First-principles data

tetragonal LaRu₂Sb₂ (P4/nmm, No. 129) was studied in rMS-RPBEl, where its density of states within about 0.4 eV of the Fermi level equals 0.628 states/eV per atom.